First-principles data

[PBEsol] Ta2WMoSi8 in Cmm2: density of states within about 0.4 eV of the Fermi level = 0.248 states/eV per atom
[PW91] Pt2Mo-type VNi2, (001) slab, film thickness 15.0 Å: density of states within about 0.2 eV of the Fermi level = 1.089 states/eV per atom
[PW91] vacancy-ordered double perovskite potassium hexabromoplatinate, (111) slab, film thickness 5.8 Å: calculated band gap = 1.6 eV
[PBE] TiCoSi in Pnma, (100) surface, 6.1 Å film: density of states within about 0.2 eV of the Fermi level = 0.935 states/eV per atom
[PBE+D3(BJ)] ordered AlSe0.5S0.5 in P-6m2, hexagonal: lattice constant a = 3.639 Å, lattice constant c = 15.98 Å
[r2SCAN] Mn3 Sn1 in P63/mmc, hexagonal, (0001) slab, film thickness 8.6 Å (remark: doubtful): work function = 4.2 eV
[HSE06] Ir1 Mg1 O6 Sr3 in R-3c, rhombohedral: largest spin moment on one atom = 0.507 μB
[PBEsol] Cd1 F16 Hg1 Mg6 in C2/m, monoclinic: energy of formation = -3.1 eV/atom